Computed values

Al2O3: the α-Al2O3(0001) surface with 1 Cl, 1 F and 2 H added, and 1 O removed, structure 48389f by our DFT code (PBEsol) -> energy relative to the starting structure -0.82 eV
Cu3PS4 (P-43m) by r2SCAN+rVV10 -> mass per unit volume 4.28 g/cm³, energy relative to the most stable decomposition products 40 meV per atom, cohesive energy 3.87 eV/atom
Cd knocked out of InP at +1.5% strain by VASP (LDA) -> threshold electron energy E_th for atomic displacement 274 keV, Frenkel-pair formation energy E_FP 3.52 eV, recombination barrier 0.364 eV, Ω_rel (pair) -6.68 Å^3
Pt3La (No. 221) by r2SCAN+rVV10 -> formation enthalpy -0.87 eV/atom
Nb2YCN2 (No. 164) by DFT (PBE) -> calculated band-gap energy 0.00 eV
doped AlAs layer (d = 1.1 µm, N = 1·10¹⁵ cm⁻³) by VASP (mBJ) (remark: an upper limit) -> log₁₀ J_tun at breakdown -20 A/cm²
CdAu2Th (No. 225) by DFT (r2SCAN) -> cell volume per atom 22.5 Å3/atom
Ag-doped ZnTe (10^16.9 cm⁻³) grown at 520 °C with an anion share of 1 by our DFT code (r2SCAN) -> log10 p (cm^-3) 18.07, acceptor binding energy 0.0702 eV, supersaturation expressed as a chemical potential difference -0.689 eV
Th3Sn2 (P4/mbm) by DFT (PBE) -> total magnetic moment per atom 0.00 μ_B/atom
Sn2P2S6 (Pc) by hybrid DFT (HSE06) -> calculated minimum direct band gap 2.73 eV
SnCa2SrO (No. 123) by DFT (r2SCAN) -> formation enthalpy -1.74 eV/atom
half-Heusler GaLiSi, (3 1 1) surface by r2SCAN+rVV10 (remark: may be polar) -> surface energy per unit area 1.12 J/m²